| Formula | System | Theory | Remark | Result |
|---|---|---|---|---|
| glassy InGaZnO₄ | O atom (neighbours Ga at 1.81 Å (which has 3 O), Zn at 2.06 Å (4 O), In at 2.19 Å (5 O); 2.81 Å from the defect) at an O vacancy (charge +1; the missing O was bonded to 1 In, 1 Ga and 2 Zn; nearest metals Ga at 1.8 Å, Zn at 2.1 Å, Zn at 2.1 Å, In at 2.7 Å and In at 3.2 Å) | HSE06 on r²SCAN geometries | a learned potential made the glass; this form is never the stable one in HSE06 | site-projected s spin magnetisation (PAW sphere) 0.007 electrons; p-orbital spin population in the atom's PAW sphere 0.078 electrons |
| indium zinc oxide (amorphous, 1 In per 5 Zn) | O atom (neighbours Zn at 1.97 Å (which has 4 O), Zn at 2.05 Å (4 O), Zn at 2.07 Å (4 O), In at 2.18 Å (3 O); 2.74 Å from the defect) at an O vacancy holding one H (charge 0; as H on metal; the missing O was bonded to 1 In and 2 Zn; nearest metals In at 1.7 Å, Zn at 2.2 Å, Zn at 2.5 Å, Zn at 2.6 Å and Zn at 3.1 Å) | HSE06 on r²SCAN geometries | a learned potential made the glass; this form is never the stable one in HSE06 | site-projected s spin magnetisation (PAW sphere) 0.004 electrons; p-orbital spin population in the atom's PAW sphere 0.075 electrons |
| amorphous In-Ga-Zn oxide (In:Ga:Zn = 1:3:2) | Zn atom (neighbours O at 1.94, 1.97, 2.01 and 2.02 Å; nearest metal Ga at 3.17 Å; 5.7 Å from the defect) at an O vacancy holding one H (charge 0; as H on metal; the missing O was bonded to 1 In, 1 Ga and 2 Zn; nearest metals Ga at 1.6 Å, Zn at 1.9 Å, In at 2.6 Å, Zn at 2.6 Å and Zn at 3.6 Å) | HSE06 on r²SCAN geometries | a learned potential made the glass; it may ionize in a larger cell; this form is never the stable one in HSE06 | site-projected s spin magnetisation (PAW sphere) 0.003 electrons; p-orbital spin population in the atom's PAW sphere 0.002 electrons; local d spin magnetization in the PAW sphere 0.001 electrons |
| glassy Ga₂O₃ | Ga atom (neighbours O at 1.79, 1.84, 1.87 and 1.87 Å; nearest metal Ga at 2.75 Å; 2.57 Å from the defect) at interstitial H (charge 0; as unbonded H; nearest metals Ga at 2.6 Å, Ga at 2.9 Å, Ga at 2.9 Å, Ga at 2.9 Å and Ga at 3.0 Å) | HSE06 on r²SCAN geometries | a learned potential made the glass; the structure isn't a minimum in HSE06; this form is never the stable one in HSE06 | site-projected s spin magnetisation (PAW sphere) -0.002 electrons; p-orbital spin population in the atom's PAW sphere -0.002 electrons; local d spin magnetization in the PAW sphere 0.002 electrons |
| gallium zinc oxide (amorphous, 5 Ga per 1 Zn) | O atom (neighbours Ga at 1.86 Å (which has 4 O), Ga at 1.89 Å (3 O), Ga at 1.90 Å (4 O); 2.96 Å from the defect) at an O vacancy (charge +1; the missing O was bonded to 2 Ga and 2 Zn; nearest metals Ga at 1.8 Å, Zn at 2.0 Å, Zn at 2.2 Å, Ga at 2.3 Å and Ga at 3.2 Å) | DFT (r2SCAN) | a learned potential made the glass; this form is never the stable one in HSE06 | site-projected s spin magnetisation (PAW sphere) 0.008 electrons; p-orbital spin population in the atom's PAW sphere 0.043 electrons |
| indium zinc oxide (amorphous, 1 In per 2 Zn) | Zn atom (neighbours O at 1.93, 2.03, 2.05 and 2.10 Å; H at 1.76 Å; nearest metal In at 3.02 Å; 1.76 Å from the defect) at interstitial H (charge 0; as H on metal; nearest metals Zn at 1.8 Å, Zn at 1.8 Å, In at 3.0 Å, In at 3.1 Å and Zn at 3.2 Å) | DFT (r2SCAN) | a learned potential made the glass; the structure isn't a minimum in HSE06; this form is never the stable one in HSE06 | site-projected s spin magnetisation (PAW sphere) -0.008 electrons; p-orbital spin population in the atom's PAW sphere 0.000 electrons; local d spin magnetization in the PAW sphere 0.070 electrons |
| indium gallium oxide (amorphous, 1 In per 5 Ga) | Ga atom (neighbours O at 1.83, 1.84, 1.87 and 1.91 Å; nearest metal Ga at 3.07 Å; 4.69 Å from the defect) at an O vacancy (charge +1; the missing O was bonded to 3 Ga; nearest metals Ga at 1.7 Å, Ga at 1.9 Å, Ga at 2.3 Å, In at 3.5 Å and Ga at 3.7 Å) | DFT (r2SCAN) | a learned potential made the glass; this form is never the stable one in HSE06 | site-projected s spin magnetisation (PAW sphere) 0.002 electrons; p-orbital spin population in the atom's PAW sphere 0.002 electrons; local d spin magnetization in the PAW sphere 0.001 electrons |